{"compound": "gamma-K2CO3", "method": "rSCAN", "remark": "doubtful: it includes the strain energy of another functional's geometry", "energy difference ΔE with respect to the P63/mmc phase [meV per atom]": -14.76}